Simulation summary

We ran r2SCAN on HfMoCu in P4/nmm and found that its L* (CIELAB colour) is 80, its CIELAB a* is -2, its CIELAB b* is 0.00 and its chroma in the CIE L*a*b* colour space is 2.
We ran r2SCAN on HfNbAs in Pnma and found that its L* (CIELAB colour) is 78, its CIELAB a* is -1, its CIELAB b* is 3 and its chroma in the CIE L*a*b* colour space is 4.